Simulation summary

amorphous InGaZnO4, Ga atom (bonded to 4 O at 1.85 to 1.89 Å), defect-free, quenched sample 7
functional: HSE06 on r2SCAN geometries
remark: such values missed their lab check; a learned potential made the glass; the sign means little, as η is near 1
quadrupole coupling C_Q of ⁷¹Ga: -10.1 MHz